First-principles data

With PET-OMAD-S (machine-learned potential), we obtain for hexagonal RbBC in P6$_{3}$/mmc, #194 a modulus of rigidity (Hill average) of 110.7 GPa, a Young's modulus (Voigt–Reuss–Hill average) of 256.7 GPa, an elastic constant C$_{11}$ of 395.3 GPa, an elastic constant C$_{12}$ of 70.82 GPa, an elastic constant C$_{13}$ of -1.68 GPa and an elastic constant C$_{33}$ of 251.8 GPa. With HSE06, we obtain for orthorhombic In$_{2}$IrLa in Cmcm, #63 a calculated E$_{gap}$ of 0.00 eV. With HSE06, we obtain for monoclinic KBr$_{2}$ in C2/m, #12 ((100)-plane biaxial strain: +3%) an average volume per atom of 43.4 Å³/atom. Calculations on orthorhombic YGeNO$_{2}$ in Imma, #74 with PBEsol yield a lowest optical phonon frequency at Γ (imaginary shown as negative) of -54.42 cm-1, a mean clamped-ion dielectric constant of 6.241 and a static refractive index n(0) averaged over directions of 2.498.